ErBiW2O9 [Pnma]; MS2 (remark: 4f levels left out); computed smallest direct band-gap energy Eg,dir 3.27 eV
NaBaP3O9 [P2_12_12_1], r2SCAN-optimized structure; HLE17; computed smallest direct band-gap energy Eg,dir 6.73 eV